Computed values

| Compound | Space group | System | Method | Atoms-in-molecules (AIM) charge of one hafnium atom 4.3 Å from the defect's center [e] | Atoms-in-molecules (AIM) charge of one oxygen atom 5.7 Å from the defect's center [e] |
|---|---|---|---|---|---|
| monoclinic HfO2 | P21/c | Sn on Hf's site next to interstitial Li, charge -1 | r2SCAN | 2.63 | -1.35 |